DFT results

[r2SCAN meta-GGA] Ca2Pt6Si3 in P31m, silicon-site tin, 1 in 9: lattice parameter a = 7.348 Å, c-axis lattice parameter = 4.213 Å, mean distance between the dopant and its 5 nearest neighbours = 2.637 Å, ΔV/V (per-atom volumes) = 2.200 %
[N12-SX] SrLaCu2Sb2 in P-3m1, (11-20) surface, 8.8 Å film (remark: doubtful: it includes the strain energy of another functional's geometry): specific surface energy = 1.00 J m-2
[GGA-PBEsol] Ba3Sr2Pd in Immm: DOS within ~0.2 eV of EF = 0.946 states/eV per atom
[GGA-PBEsol] La5As4Bi in R-3m: C33 = 101.2 GPa, C44 = 54.69 GPa, VRH Poisson's ratio = 0.268, longitudinal sound velocity vl (polycrystalline) = 4.161 km s⁻¹, transverse sound velocity vt of the polycrystalline aggregate = 2.341 km s⁻¹, Debye temperature from elastic constants = 250.4 K
[WC] MgBeCd2Te4 in P1, tellurium-site arsenic (site 1 of 4), 1 in 16 (remark: doubtful: it includes the strain energy of another functional's geometry): energy of substitution = 1.45 eV
[r2SCAN meta-GGA] Ba2Cu3NiP8 in P-4m2: enthalpy of formation = -0.61 eV atom⁻¹
[r2SCAN meta-GGA] Ge2SnF8, 2D sheet: ionization potential = 7.42 eV
[vdW-DF-cx] MgY2Au, thin film exposing the (110) face, about 8 Å thick, with Hg for the outermost Au: work function φ = 3.93 eV